{"compound": "clean Pt(111) surface", "system": "one impact of a neutral 14.3 eV Xe atom, polar angle of incidence 45°, impact parameters of 0.70 Å and 1.57 Å with respect to two first-layer Pt atoms, surface temperature 0 K, depth counted downward from the top host atom", "method": "r²SCAN molecular dynamics", "remark": "one trajectory, not a mean", "depth of the projectile (at 1.3 fs) [Å]": -4.26, "depth of the projectile (at 16.5 fs) [Å]": -3.77, "depth of the projectile (at 30.6 fs) [Å]": -3.30, "depth of the projectile (at 44.8 fs) [Å]": -2.84, "depth of the projectile (at 59 fs) [Å]": -2.39, "depth of the projectile (at 73.8 fs) [Å]": -1.95}
{"compound": "fluorinated (-111) surface of monoclinic HfO2 with 18.3 fluorine atoms per square nanometer", "system": "one impact of a neutral 25 eV H atom, θ = 0° from the surface normal, impact parameter b = 1.14 Å (F, height 1.0 Å) and 1.30 Å (Hf, depth 0.5 Å), T_slab = 0 K, depth = 0 at the topmost host atom, negative above", "method": "r²SCAN molecular dynamics", "remark": "the slab is thin for this impact; one trajectory, not a mean", "depth of the projectile (at 0.1 fs) [Å]": -3.54, "depth of the projectile (at 1 fs) [Å]": -2.91, "depth of the projectile (at 2 fs) [Å]": -2.28, "depth of the projectile (at 2.9 fs) [Å]": -1.65, "depth of the projectile (at 3.8 fs) [Å]": -1.02, "depth of the projectile (at 4.8 fs) [Å]": -0.39}
{"compound": "bare W(100)", "system": "one impact of a neutral 25 eV He atom, incident along the normal, on a line that passes 1.29 Å from W at the top and 1.64 Å from W at the top, slab at 0 K, depths below the host's highest atom, negative above it", "method": "r²SCAN molecular dynamics", "remark": "one trajectory, not a mean", "depth of the projectile (at 12.5 fs) [Å]": 0.57, "depth of the projectile (at 15.2 fs) [Å]": 1.08, "depth of the projectile (at 27.4 fs) [Å]": 2.31, "depth of the projectile (at 37.4 fs) [Å]": 2.43, "depth of the projectile (at 38.9 fs) [Å]": 2.14, "depth of the projectile (at 50 fs) [Å]": -0.19}
{"compound": "free sheet of graphene", "system": "one impact of a neutral 35 eV Ar atom, normal incidence, impact parameters 1.10 and 1.11 Å to two top-layer C atoms, slab at 0 K, depth measured from the topmost host atom, positive inward", "method": "r²SCAN molecular dynamics", "remark": "one trajectory, not a mean", "depth of the projectile (at 62.1 fs) [Å]": -0.95, "depth of the projectile (at 86.9 fs) [Å]": -1.55, "depth of the projectile (at 110.3 fs) [Å]": -2.15}